DFT results

| Formula | System | Functional | Remark | Base-10 logarithm of the high-pressure-limit probability of reaction per collision at 100 °C | Base-10 logarithm of the high-pressure-limit probability of reaction per collision at 200 °C | Base-10 logarithm of the high-pressure-limit probability of reaction per collision at 300 °C | Base-10 logarithm of the high-pressure-limit probability of reaction per collision at 400 °C |
|---|---|---|---|---|---|---|---|
| gas-phase abstraction Ir(EtCp)(cod) + CH3 → Ir(cyclo[CH2CH2CHCHCH2CHCHCH])(EtCp) + CH4 | cod: 1,5-cyclooctadiene | transition-state theory with Eckart tunneling on ωB97M-V//ωB97X-D3(BJ) | not checked against measurements | -8.5 | -7.7 | -7.1 | -6.7 |